{"formula": "iron nickel boride (Fe₂NiB₃)", "sg": "Cmcm", "xc": "r2SCAN+rVV10", "electronic DOS in a window of about ±0.4 eV centered on the Fermi energy [states/eV per atom]": 0.363, "spin polarisation in the vicinity of the Fermi level [%]": -23.33, "highest spin moment of any atom [Bohr magnetons]": 2.085}